According to r2SCAN+U+rVV10, tungsten tetrachloride (P-1, #2) has a mean Bader atomic volume of tungsten of 13.2 Å^3 and a mean Bader atomic volume of chlorine of 27.5 Å^3.
At the r2SCAN+rVV10 level, As1 Ge3 Te6 (P21/m, #11) shows a shear modulus of elasticity of 14.3 GPa, a tensile modulus of 36.7 GPa, a transverse contraction ratio of 0.29, a density of 6.09 g cm⁻³, a bulk modulus of elasticity of 26.4 GPa and a universal elastic anisotropy index of 2.0.
According to r2SCAN meta-GGA, Gd4 O7 S3 Si2 (I41/amd, #141) has a ⟨q_Bader⟩(Gd) of 2.12 e, a ⟨q_Bader⟩(Si) of 3.31 e, a ⟨q_Bader⟩(O) of -1.60 e and a ⟨q_Bader⟩(S) of -1.31 e.
According to r2SCAN shifted to the HSE06 gap with spin–orbit coupling, Bi1 Cu1 O8 W2 (P-1, #2) has a long-wavelength limit of the optical refractive index n∞ of 2.43, a high-frequency dielectric constant of 5.88, an optical constant n at 589 nm of 2.75, a Δn(λ → ∞) of 0.373, a birefringence at 589 nm of 0.641 and an absorption threshold for vertical transitions at α = 1 μm⁻¹ of 2.04 eV.
At the HSE06 hybrid DFT level, Na6NiBr6Cl2 (Fm-3m) shows a calculated VBM–CBM gap of 3.83 eV.
At the HSE06 hybrid DFT level, Ag3 Cs1 Se2 (C2/m, #12) shows a calculated VBM–CBM gap of 0.97 eV.
At the r2SCAN meta-GGA level, Ir2 Si1 Y2 (C2/c, #15) shows a shear modulus of elasticity of 40.2 GPa, a tensile modulus of 109 GPa, a transverse contraction ratio of 0.36, a density of 9.94 g cm⁻³, a bulk modulus of elasticity of 130 GPa and a universal elastic anisotropy index of 0.68.
According to r2SCAN+U, Fe1 Ni2 O24 P6 Ti3 (R3, #146) has a P–O nearest-neighbor distance of 1.48 angstrom, a Ti–O nearest-neighbor distance of 1.86 angstrom, a Fe–O nearest-neighbor distance of 2.00 angstrom and a Ni–O nearest-neighbor distance of 2.09 angstrom.
According to r2SCAN meta-GGA, Gd2Be2GeSi (P-6m2) has a L* (CIELAB colour) of 74, an a* (CIELAB colour) of -1, a CIELAB b* (+ yellow, − blue) of 5 and a C*ab of 5.
At the r2SCAN+rVV10 level, Ba1 Bi2 Mg2 (I4/mmm, #139) shows a B/G of 2.07, a longitudinal sound velocity of 3.06 km/s, a transverse sound velocity of 1.66 km/s, an average sound velocity of 1.85 km/s, a TD of 174 K and a minimal lattice thermal conductivity (k_min) of 0.35 W/(m·K).
At the r2SCAN+rVV10 level, P1 Te4 Zr4 (C2/m, #12) shows an interband ε2 at 0.5 eV of 5.2, an interband ε2 at 0.75 eV of 5.8, an interband ε2 at 1 eV of 8.3, an interband ε2 at 1.25 eV of 12, an interband ε2 at 1.5 eV of 15 and an interband ε2 at 2 eV of 20.
According to r2SCAN+U, Fe1 Li1 O10 Se4 (Pnc2, #30) has a ΔE_hull of 3 meV atom⁻¹ and a density of 4.24 g cm⁻³.